Simulation summary

crystal, symmetry, functional, result
Cd2 La1 O2 Sb2 U1, No. 99, DFT (r2SCAN), average atomic basin volume of lanthanum from Bader analysis 20.7 Å3; average atomic basin volume of uranium from Bader analysis 21.7 Å3; average atomic basin volume of cadmium from Bader analysis 20.7 Å3; average atomic basin volume of antimony from Bader analysis 34.7 Å3; average atomic basin volume of oxygen from Bader analysis 13.5 Å3
Be4Te3Se, P-4m2, r2SCAN shifted to the HSE06 gap, real part of the refractive index at 589 nm with the electric field perpendicular to c 2.69; c-axis refractive index at 589 nm 2.70